Calculated properties

formula; system; theory; remark; initial-state Zn 1s core-level shift (CLS) from the mean Zn binding energy in the defect-free film [eV]; Zn 1s binding energy shift without final-state effects, relative to the same atom in the absence of the defect [eV]
a-InGaZnO4 model prepared by cooling at 3 K/ps; "Zn atom (bonded to 4 O; to 5 O without the defect; 3.54 Å from the defect) at interstitial H (charge -1; as a hydroxyl; nearest metals Ga at 2.4 Å, Zn at 2.6 Å, Ga at 2.6 Å, In at 2.7 Å and In at 2.9 Å)"; r2SCAN; "not checked against measurements; a learned potential made the glass; metals trap two of the electrons, and in HSE06 such forms are almost never as stable as charge +1; includes a lasting rearrangement of the glass; without the cell's charged background, about 0.2 eV higher per unit of positive charge; with the core hole its sign may differ"; 0.25; 0.19